Computed values

With rev-vdW-DF2, we obtain for the band of the O-H stretch of hydrogen-bonded OH bonded to Si (the higher in wavenumber of 2 such; one mode per cell) at the reacting site after the step Ge-O-H* + HfCl4 → Ge-O-HfCl3* + HCl (earlier: GeCl4 binds at O-H and loses Cl as HCl, then H2O replaces the grafted group's Cl with OH, releasing HCl (three times)) on alpha-cristobalite SiO2 (101) surface carrying 4.9 × 10¹⁴ single silanols/cm² (1.6 nm² supercell) (remark: such values missed their lab check in r2SCAN+rVV10; the product may have lower forms) a harmonic vibrational frequency of 3361 cm-1. Calculations on the band of the rock of CH3 bonded to Si (mixed with the Si-N stretch of NH2 bonded to Si; the highest in wavenumber of 3 such; 3 modes per cell) at the reacting site after the step N-H* + SiMe3Cl → N-SiMe3* + HCl on β-Si3N4(0001) functionalized with NH2 at 6.0/nm² and NH at 6.0/nm² (1.5 nm² supercell) with rev-vdW-DF2 (remark: such values missed their lab check in r2SCAN+rVV10; the product may have lower forms) yield an intensity-weighted ⟨ν̃_harm⟩ of 840 cm-1. With r²SCAN, we obtain for the H interstitial adjacent to a C substitutional on N (H(i)–C(N)) in 2H-AlN (charge +4, C1 symmetry, local vibrational mode: the 3rd highest of 4, a bend or wag of H across its bond to C) (remark: the structure may be metastable in r2SCAN) a harmonic frequency of 1149 cm-1, a harmonic frequency with ¹³C substituted for ¹²C at the defect C atom of 1145 cm-1 and a mode wavenumber in the harmonic approximation (one N 1.64 Å from the defect's C labelled as ¹⁵N rather than ¹⁴N) of 1147 cm-1. With r²SCAN, we obtain for the H interstitial adjacent to a C substitutional on O (H(i)–C(O)) in Hf1 O2 (space group Pca21) (charge +1, at a 3-fold site of O, C1 symmetry, local vibrational mode: the highest of 4, mainly a stretch of C-H) a harmonic frequency of 3055 cm-1, a harmonic LVM frequency ω after D-for-H substitution at the defect of 2238 cm-1 and a harmonic frequency with ¹³C substituted for ¹²C at the defect C atom of 3047 cm-1. With GGA-PBEsol, we obtain for the band of the Hf-Cl stretch of Cl bonded to Hf (one mode per cell) at the reacting site after the step HfCl4 → HfCl3* + Cl* on uncovered (111) face of rhodium (1.0 nm² supercell) (remark: such values missed their lab check in r2SCAN+rVV10; the product may have lower forms) a harmonic vibrational frequency of 367 cm-1. With r²SCAN, we obtain for the N interstitial adjacent to a substitutional S atom (N(i)–S(Si)) in diamond cubic Si (space group Fd-3m) (charge 0, Cs symmetry, local vibrational mode: the 2nd highest of 3) (remark: a nearby empty level may soften the modes too much; may depend on the cell's size and k-points) a harmonic frequency of 682 cm-1, a harmonic LVM frequency (defect nitrogen as ¹⁵N instead of ¹⁴N) of 669 cm-1 and a harmonic frequency with one ²⁸Si atom 1.74 Å from the defect's N replaced by ³⁰Si of 675 cm-1. Calculations on the H interstitial (H(i)) in O4 Si1 Zr1 (space group I41/amd) (charge +1, C1 symmetry, local vibrational mode: the highest of 4, mainly a stretch of O-H) with r²SCAN (remark: rough, as the stretch pulls hard on its neighbours) yield a harmonic frequency of 3194 cm-1, a harmonic LVM frequency ω after D-for-H substitution at the defect of 2326 cm-1 and an ω_harm (¹⁶O→¹⁸O, one O at 1.00 Å from defect H) of 3183 cm-1. With RPBE at r2SCAN's lattice, we obtain for a N self-interstitial adjacent to a P substitutional on N (N(i)–P(N)) in hexagonal GaN (charge +1, C1 symmetry, local vibrational mode: the 3rd highest of 6 found about its light atoms) (remark: may lie within the host's longitudinal optical band) a harmonic frequency of 739 cm-1.